First-principles data

[r2SCAN+rVV10] single Mo adatom on Cu(100) with 0.25 ML Ag substituted into the top layer (remark: this method missed its lab check on metal adatoms; the adatom is metastable, as it's lower once it enters or rearranges the surface; the added element's arrangement is assumed): adatom binding energy relative to the free atom (negative = bound) = -2.526 eV